DFT results

We ran SCAN on lime (CaO) and found that its C33 is 237 GPa, its C44 is 79.7 GPa and its C66 is 79.7 GPa. Experiment gives it a C44 of 81 GPa (NaCl type, single crystal, 298 K).